Calculations on a C atom (in C5H7O; bonded to 3 H and C; one of 2 alike) of reacted acetylacetone (enol) (split into C5H7O (on Ti), O (on Ti) and H (on Ti)) on bare Ti(0001) slab (coverage 0.84 per nm²) with RPBE ΔSCF on r2SCAN+rVV10 geometries (remark: not checked against measurements; other products may be lower) yield a core-level C 1s binding-energy shift (relative to C bonded to 3 H and C in gaseous Hacac, a mean over 2 such atoms, after adding the adsorbate-free surface's work function) of -1.83 eV.
Calculations on Ga/P co-substituted Hf0.5Zr0.5O2 (monoclinic, P21/c) with cation fractions of 6.25% and 6.25%, respectively (stress-free, one quasi-random Hf14Zr14Ga2P2O64 cell) with r2SCAN+rVV10 yield a mean Bader charge of Ga of 2.02 e, a mean Bader charge of Hf of 2.73 e, a mean Bader charge of Zr of 2.68 e, a mean Bader charge of P of 3.86 e and a mean Bader charge of O of -1.37 e.
Calculations on Al on Zr's site next to F on O's site in HfZrO4 (Pc) (polar orthorhombic phase, Hf and Zr in alternate (001) planes, charge +1, spin 1/2, on the O site with 2 Hf and 1 Zr at a mean 2.11 Å, about C1 symmetry, nucleus: O with 1 Al at 1.97 Å, 1 Zr at 2.08 Å, 1 Hf at 2.23 Å and 1 O at 2.27 Å, 2.27 Å from the atom with the most spin) with r2SCAN on HSE06 geometries (remark: a lower, rearranged state exists) yield a quadrupole coupling eQVzz/h of ¹⁷O of -3.48 MHz and a net spin on the atom (in its Voronoi cell) of 0.275 electrons.
With rev-vdW-DF2, we obtain for the band of the Hf-O stretch of OH bonded to Hf (mixed with the motion of the slab's own bonds; Hf-O stretch of O bonded to Hf and Si; 2 modes per cell) at the reacting site after the step O-HfI3* + H2O → O-HfI2(OH)* + HI (earlier: HfI4 binds at O-H and loses I as HI) on SiO2(101) (α-cristobalite, 4.9 single silanols/nm²) (1.6 nm² cell) (remark: such values missed their lab check in r2SCAN+rVV10; the product may have lower forms; less sure, as it couples to atoms that were held) a harmonic wavenumber (intensity-weighted mean) of 574 cm-1.